DFT results

compound & case & theory & mean bond length from Sc to the ligand's O on N [Å] & average distance from scandium to the coordinated amino nitrogen [Å] & Sc–water bond distance (avg.) [Å] & number of solute–outer water hydrogen bonds with the solute as donor & number of hydrogen bonds accepted from outer-sphere water molecules \\
\hline
[Sc(NH$_{2}$O)(H$_{2}$O)$_{5}$]²⁺(aq) & pentagonal bipyramidal, singlet, ligand bound by 1 O on N and 1 amine N; ligand, in any protonation state: hydroxylamine & B3LYP-D4/C-PCM with 12 explicit outer waters & 2.020 & 2.206 & 2.200 & 10 & 3 \\